{"formula": "Ba2LuSbO6", "sg": "Fm-3m", "case": "gap: HSE06, wavelength: 266, thickness: 500", "xc": "PBE with spin-orbit coupling, by independent particles and with the shift to HSE06's gap", "IPA optical dielectric constant including spin-orbit interaction": 3.96}
{"formula": "NiPtZn2", "sg": "I4/mmm", "xc": "PBEsol", "line resistivity at 8 nm linewidth and 300 K (square cross-section) [μΩ·cm]": 10.7}
{"formula": "Li7Sr2Pt", "sg": "R3m", "xc": "the learned potential PET-MAD, at its own relaxed structure and not DFT's", "V_0 (MLIP-relaxed structure) [Å³/atom]": 24.30, "MLIP formation energy (MLIP-relaxed structures) [eV atom⁻¹]": -0.141, "MLIP energy above competing phases (MLIP-relaxed structures) [meV atom⁻¹]": 79}
{"formula": "AcTe2F", "sg": "Amm2", "xc": "r2SCAN+rVV10", "calculated E_gap [eV]": 0.00}